When SnNiTm [Pnma] is calculated with r2SCAN, the resistivity × MFP, worst axis is 24.7 ×10⁻¹⁶ Ω m². We ran r2SCAN on Pd5SrGe3 [Cmcm] and found that its resistivity × MFP, worst axis is 27.9 ×10⁻¹⁶ Ω m².